DFT results

According to r2SCAN+D3(BJ)-ATM, the (001) surface of Sr3Au2Sn2 (C2/m) (7.6 Å film) has a density of electronic states g(E) within roughly 0.2 eV on either side of the Fermi level of 0.882 states/eV per atom.

At the GGA-PBEsol level, the (100) surface of Y2Au2Bi (P4/mbm) (11.8 Å film) shows an E_surf of 1.18 J/m².

At the HSE level, a FePSe(001) slab (P2₁/c) (t_film = 10.6 Å) shows a theoretical bandgap energy of 1.04 eV.

At the DFT-LDA level, the (001) surface of In3Te (Pnma) (16.1 Å film) (remark: doubtful) shows a density of electronic states g(E) within roughly 0.2 eV on either side of the Fermi level of 0.361 states/eV per atom.